DFT results

crystal	space group	case	theory	calculated band gap [eV]
Pt2Au	I4/mmm	(110) surface, 5.9 Å film	HSEsol	0.00